DFT results

r²SCAN+U gives FeAmO3 (Pnma) a density of 9.75 g/cc and a decomposition energy (negative if stable) of 16 meV atom⁻¹. DFT (r2SCAN) predicts that the manganese iron germanide Mn₈FeGe (P2₁) has a density of 6.77 g/cc, a decomposition energy (negative if stable) of 72 meV atom⁻¹, a cohesive energy of 3.42 eV per atom and a DOS at EF of 0.75 per eV per atom. r²SCAN+rVV10 gives Na3CaCl3 (Pm-3m) a cell volume per atom of 26.5 Å3/atom. r²SCAN+rVV10 gives CuH₆O₆Sr₂ (P2₁/c) a calculated Eg (direct) of 1.83 eV.